formula & symmetry & theory & remark & result \\
\hline
TbPdC$_{2}$ & Amm2 & r²SCAN & - & cell volume per atom 13.9 Å³/atom \\
Mg4Au3Ge & R-3m & PET-MAD-S 1.6 (machine-learned potential) & without LO-TO splitting & highest-frequency Γ mode without LO–TO splitting 245 1/cm \\